{"compound": "reaction MoO2Br2(g) + 3 SiH4(g) → Mo(s) + SiBr2(g) + 2 SiO(g) + 6 H2(g)", "method": "r2SCAN+rVV10//rev-vdW-DF2", "remark": "this method missed its lab check, putting depositions too far uphill", "ΔE_elec of reaction [eV]": 4.03, "reaction free energy ΔG(T = 200 °C, p_i = 1 bar for each gas) [eV]": 0.76, "reaction free energy ΔG(T = 300 °C, p_i = 1 bar for each gas) [eV]": 0.14, "reaction free energy ΔG(T = 400 °C, p_i = 1 bar for each gas) [eV]": -0.49}